Computed values

We ran r2SCAN+rVV10 on one H2 molecule in HfSiO4 with an amorphous structure (min.-energy site, 1 cell, d(center–nearest atom) = 3.12 Å in pristine glass, min. contact d(H···O) = 2.76 Å) (remark: not checked against measurements; a learned potential made the glass) and found that its ΔE_sol (free gas → dissolved state, negative if exothermic) is -0.16 eV and its ZPE correction to the solution energy is 0.05 eV. When one He atom in ZrSiO4 with an amorphous structure (min.-energy site, 1 cell, d(center–nearest atom) = 2.56 Å in pristine glass, min. contact d(He···O) = 2.63 Å) is calculated with rev-vdW-DF2 on r2SCAN+rVV10 geometries (remark: not checked against measurements; a learned potential made the glass), the ΔE_sol (free gas → dissolved state, negative if exothermic) is 0.02 eV. When N bound to the Al vacancy in Ru2Al3 (I4/mmm, #139) (lowest-energy Al site, N coordinated by 1 Al and 4 Ru, vacancy formation energy included, N referenced to N2 gas and Al to the pure element) is calculated with r2SCAN+rVV10 on rescaled r2SCAN geometries (remark: not checked against measurements), the energy of solution ΔE_sol (ZPE not included) is 2.89 eV and the energy of dissolution (r2SCAN ZPVE included) is 2.90 eV. We ran PBEsol on rescaled r2SCAN geometries on N_i in IrAl (Pm-3m, #221) (preferred site, N from NH3 with H2 evolution) (remark: not checked against measurements; the real crystal is probably full of vacancies, unlike this ideal one) and found that its energy of solution ΔE_sol (ZPE not included) is 4.17 eV and its energy of dissolution (r2SCAN ZPVE included) is 3.77 eV. We ran rev-vdW-DF2 on r2SCAN+rVV10 geometries on one NO molecule in hydrogenated amorphous silicon carbonitride (SiCN:H) with 21% H (modelled as Si46N32C26H28) (at one cell's lowest site, centred 2.15 Å from the nearest atom of the undisturbed glass, closest contact N to H 2.45 Å) (remark: not checked against measurements; the glass is a bond-switching model; bonds of the glass change; the search can miss sites where the gas takes an electron or reacts; for the intact gas, which may also react with the glass) and found that its ΔE_sol (free gas → dissolved state, negative if exothermic) is -0.57 eV. We ran r²SCAN on an interstitial Al impurity in hydrogenated silicon carbonitride dielectric (amorphous SiCN:H, [H] = 39 at.%) (charge state q = +2, electron chemical potential at midgap, average over the cells' most stable sites) (remark: not checked against measurements; the glass is a bond-switching model; charge or spin leaves the guest in some cells; the glass settled further in some cells) and found that its insertion energy relative to bulk Al is 2.88 eV and its solution energy relative to an isolated Al atom is -0.71 eV. We ran r²SCAN on C trapped at a vacancy in Mo (Im-3m) (C next to 5 Mo, including the vacancy's formation, C taken from diamond) (remark: not checked against measurements) and found that its energy of solution ΔE_sol (ZPE not included) is 2.86 eV. When one H2O molecule in FSG (SiOF) with 7 at.% F (modeled as Si36F8O68) (min.-energy site, 1 cell, d(center–nearest atom) = 2.54 Å in pristine glass, min. contact d(H···F) = 2.00 Å) is calculated with r2SCAN on r2SCAN+rVV10 geometries (remark: not checked against measurements; the glass is a bond-switching model), the ΔE_sol (free gas → dissolved state, negative if exothermic) is -0.37 eV. We ran rev-vdW-DF2 on r2SCAN+rVV10 geometries on one He atom in Ga2O3 with an amorphous structure (min.-energy site, 1 cell, d(center–nearest atom) = 2.72 Å in pristine glass, min. contact d(He···O) = 2.76 Å) (remark: not checked against measurements; a learned potential made the glass) and found that its ΔE_sol (free gas → dissolved state, negative if exothermic) is 0.02 eV. When an extra Al atom in densified amorphous SiO2 (net charge 0, mean of per-cell minimum-energy sites) is calculated with r2SCAN+rVV10 on r2SCAN geometries (remark: not checked against measurements; the glass is a bond-switching model), the insertion energy relative to bulk Al is 1.60 eV and the solution energy relative to an isolated Al atom is -2.13 eV. We ran r²SCAN on an extra Co atom in amorphous Al2O3 (charge 0, mean over cells' lowest sites) (remark: not checked against measurements; a learned potential made the glass; the glass settled further in some cells) and found that its insertion energy relative to bulk Co is 3.13 eV and its solution energy relative to an isolated Co atom is -1.50 eV. When one Ne atom in porous organosilicate glass (SiCOH) with two methyl groups to three Si (modelled as Si27C18O45H54) (at one cell's lowest site, centred 2.98 Å from the nearest atom of the undisturbed glass, closest contact Ne to H 2.98 Å) is calculated with r2SCAN+rVV10 (remark: not checked against measurements; the glass is a bond-switching model), the ΔE_sol (free gas → dissolved state, negative if exothermic) is -0.10 eV and the ZPE correction to the solution energy is 0.01 eV. We ran optB86b-vdW on r2SCAN geometries on Ru_N in MoN (Pnma, #62) (chemical-potential range limited by precipitation of the pure elements or by vacancies forming spontaneously, without other compounds as competing phases) (remark: not checked against measurements; the perfect host can distort, which makes this less sure) and found that its Ru impurity formation energy in the Mo-rich limit, referenced to bulk Ru is 5.77 eV and its Ru impurity formation energy in the N-rich limit, referenced to bulk Ru is 6.84 eV. When an added Au atom in a-TaN (inserted into the largest voids, then relaxed, average over sites) is calculated with r²SCAN (remark: not checked against measurements; a learned potential made the glass), the insertion energy relative to bulk Au is 0.84 eV. We ran r2SCAN+rVV10 on r2SCAN geometries on an added Sb atom in a-Si3N4 (charge state q = +1, electron chemical potential at midgap, average over the cells' most stable sites) (remark: not checked against measurements; a learned potential made the glass; the guest binds to a flaw of the glass in some cells) and found that its insertion energy relative to bulk Sb is 3.21 eV and its solution energy relative to an isolated Sb atom is 0.42 eV. When an extra germanium atom in fluorosilicate glass (SiOF) with F content of 7% (charge state q = +2, electron chemical potential at midgap, average over the cells' most stable sites) is calculated with DD-PBE0 on r2SCAN geometries (remark: not checked against measurements; the glass is a bond-switching model), the solution energy relative to an isolated Ge atom is -0.58 eV.